[PBEsol] BaSrTi2O6 (space group R3m, rhombohedral), neutral vacancy on the O sublattice (V_{O}) (5-fold site), pure-element reservoirs, 30-atom supercell: formation energy = 5.2 eV
[PBE+D3(BJ)] Sb4SeTe5 (space group C2/m, monoclinic), neutral vacancy on the Sb sublattice (V_{Sb}) (next to 3 Se and 3 Te), pure-element reservoirs, 30-atom supercell: formation energy = 1.9 eV
[PET-OMat-S (machine-learned potential)] WN (space group P3m1, trigonal), neutral H in an interstitial position (H_{i}), N-rich environment, 36 atoms per supercell: formation energy = 0.1 eV
[SevenNet-l3i5 (machine-learned potential)] LiAuS (space group Fddd), neutral Au vacancy, 24-atom cell, from the pure elements: formation energy = 0.5 eV
[SevenNet-0 (machine-learned potential)] In3P2As (space group Imm2, orthorhombic), neutral As on the P site (As_{P}), pure-element reservoirs, 30-atom supercell: formation energy = 0.0 eV
[revPBE] TaNiSi (space group F-43m), neutral Ta vacancy, 24-atom cell, from the pure elements (remark: doubtful: it includes the strain energy of another functional's geometry): formation energy = -1.0 eV
[r2SCAN+D3(BJ)] 2H-NbSe2, neutral vacancy on the Se sublattice (V_{Se}), Nb-rich environment, 24 atoms per supercell: formation energy = 0.9 eV
[SevenNet-0+D3(BJ) (machine-learned potential)] InGaSb2 (space group P3m1), neutral Sb-on-In antisite, 36-atom cell, from the pure elements: formation energy = 0.7 eV
[SCAN] Ba2As2Se5 (space group P21, monoclinic), neutral Ba self-interstitial (Ba_{i}), pure-element reservoirs, 36-atom supercell (remark: doubtful: it includes the strain energy of another functional's geometry): formation energy = -1.6 eV
[PW91] Mg2Zn3O5 (space group R3m), neutral O vacancy (site 4 of 5), 30-atom cell, from the pure elements (remark: doubtful: it includes the strain energy of another functional's geometry): formation energy = 4.6 eV
[PBEsol] HfTiO4 (space group Pc), neutral H interstitial, 24-atom cell, from the pure elements: formation energy = 1.0 eV
[PBEsol] CuInGeSe4 (space group I-4), neutral In vacancy, 35-atom cell, from the pure elements (remark: doubtful): formation energy = 3.1 eV
[PW91] Bi2OSe2, neutral vacancy on the Se sublattice (V_{Se}) (4-fold site) in a sheet, pure-element reservoirs, 20-atom supercell (remark: doubtful: it includes the strain energy of another functional's geometry): formation energy = 1.1 eV
[LDA] ZrSnS2Se2 (space group P3m1, trigonal), neutral Zr on the Sn site (Zr_{Sn}), pure-element reservoirs, 24-atom supercell (remark: doubtful: it includes the strain energy of another functional's geometry): formation energy = -2.9 eV
[PBEsol] InGaAlAs3 (space group P3m1, trigonal), neutral In on the Al site (In_{Al}), pure-element reservoirs, 24-atom supercell: formation energy = 0.5 eV
[PBEsol] pyrite-type ZnSe2 (space group Pa-3), neutral Se vacancy, 24-atom cell, Zn-rich: formation energy = 0.4 eV
[r2SCAN+rVV10] Bi2CoAlO6 (space group Pmm2, orthorhombic), neutral vacancy on the O sublattice (V_{O}) (next to 1 Al), pure-element reservoirs, 30-atom supercell (remark: not the ground state; doubtful: it includes the strain energy of another functional's geometry): formation energy = 3.8 eV
[PBEsol] α-SrSi2, neutral B in an interstitial position (B_{i}), Sr-rich environment, 24 atoms per supercell: formation energy = 2.1 eV
[SevenNet-l3i5 (machine-learned potential)] Pb2HfTiO6 (space group P4mm, tetragonal), neutral vacancy on the Hf sublattice (V_{Hf}), pure-element reservoirs, 40-atom supercell: formation energy = 13.1 eV
[PET-OMat-S (machine-learned potential)] ZnGe2SiTe2 (space group R3m, rhombohedral), neutral vacancy on the Ge sublattice (V_{Ge}) (next to 3 Ge and 1 Zn), pure-element reservoirs, 24-atom supercell (remark: doubtful: it includes the strain energy of another functional's geometry): formation energy = 1.3 eV
[r²SCAN] spinel CdGa2O4 (space group Fd-3m), neutral Ga vacancy, 28-atom cell, from the pure elements: formation energy = 9.5 eV
[SevenNet-l3i5 (machine-learned potential)] WMoSe2Te2 (space group P-6m2, hexagonal), neutral Li in an interstitial position (Li_{i}), pure-element reservoirs, 24-atom supercell (remark: doubtful: it includes the strain energy of another functional's geometry): formation energy = -0.6 eV
[LDA] HgZnS2 (space group P3m1, trigonal), neutral Hg on the Zn site (Hg_{Zn}) (site 2 of 3), pure-element reservoirs, 36-atom supercell (remark: doubtful: it includes the strain energy of another functional's geometry): formation energy = 0.8 eV
[PBEsol] MgIr2O4 (space group Fd-3m), neutral Mg-on-Ir antisite, 28-atom cell, from the pure elements: formation energy = -6.5 eV